Calculations on an N atom (in C9H23HfN3; bonded to 2 C and Hf; accepting an H bond from O; one of 2 alike) of the adsorbed product of the step O-Hf(NEtMe)3* + H → O-Hf(NEtMe)2(NMeCHMe)* + H2 (earlier: Hf(NEtMe)4 binds at O-H and loses NEtMe as HNEtMe) on (101) surface of α-cristobalite SiO$_{2}$ with a single-silanol density of 4.9 nm⁻² (coverage 0.61 × 10¹⁴ cm⁻²) with r2SCAN ΔSCF on r2SCAN+rVV10 geometries (remark: not checked against measurements; the product may have lower forms) yield a N 1s binding energy shift vs. N bound to 2 C and Hf in gaseous TEMAH of 0.31 eV, a N 1s core-level shift in the initial-state approximation, referenced to N bonded to 2 C and one Hf in the free Hf(NEtMe)4 molecule of 0.84 eV and a final-state contribution to the N 1s core-level shift relative to N bonded to 2 C and Hf in gas-phase Hf(NEtMe)4 of -0.53 eV.